Calculated properties

crystal; space group; case; theory; remark; result
In2Ga2Al3Sb7; No. 1; -; HSE03; -; "computed widest gap near the Fermi level 0.973 eV; computed gap between filled and empty levels 0.973 eV"
YTiSi2O7; No. 5; neutral interstitial Ti (Ti_i), 33-atom supercell; r2SCAN0; doubtful: the run may have ended in a false, metastable or unconverged electronic or spin state; "computed widest gap near the Fermi level 2.047 eV; computed gap between filled and empty levels 0.943 eV; largest spin moment on one atom 1.395 μB"